Computed values

crystal & symmetry & case & theory & remark & density of states within about 0.4 eV of the Fermi energy [states/eV per atom] \\
\hline
WZrN & P4/nmm, no. 129 & Va$_\text{Zr}^{0}$ defect, 24-atom supercell & HSE06 & - & 0.609 \\
Pt$_{3}$TaSe$_{8}$ & P-3m1, no. 164 & Va$_\text{Se}^{0}$ defect (site 4 of 4), 36-atom supercell & r²SCAN+D3(BJ) & doubtful: the cells may differ in a second way, such as a distortion that only some of them made, so their differences needn't come from the stated change & 0.222 \\